{"compound": "Cu", "space_group": "Fm-3m", "system": "neutral Cu vacancy, 27-atom cell, from the pure elements", "method": "DFT-PBE", "remark": "doubtful: it includes the strain energy of another functional's geometry", "formation energy [eV]": 1.21, "measured": "Cu (Fm-3m): vacancy formation energy = 1.28 eV (monovacancy)"}
{"compound": "W3MoS7Se", "space_group": "P3m1", "system": "neutral sulfur vacancy (VS) (site 7 of 7), 48-atom cell, μi = μi(pure element)", "method": "DFT (LDA)", "remark": "doubtful: it includes the strain energy of another functional's geometry", "formation energy [eV]": 3.87}